Calculated properties

[HSE06 hybrid DFT] PbPdCl4 (No. 119): theoretical band gap = 2.45 eV
[r2SCAN meta-GGA] beta-MgSO4: electron mass (along a) = 0.50 m_e, electron mass (along b) = 0.51 m_e, electron mass (along c) = 0.53 m_e
[r²SCAN+rVV10] KFeSe2 (No. 15): shear modulus = 10.7 GPa, Young's modulus = 27.5 GPa, Poisson ratio = 0.29, density = 3.88 g/cm³, hydrostatic bulk modulus = 20.8 GPa, universal anisotropy index = 2.2
[r2SCAN meta-GGA] Rb2HgF6 (No. 225): net moment = 0.00 μB/atom